Crystal & Method & Remark & Adsorption energy referenced to the isolated gas-phase atom (negative if bound) [eV] \\
\hline
a single Ru adatom on Cu(100) with a quarter monolayer of S & DFT (PBEsol) & the same calculation in r2SCAN+rVV10 missed its lab check on metal adatoms; functionals disagree on its spin; the added element's arrangement is assumed & -5.340 \\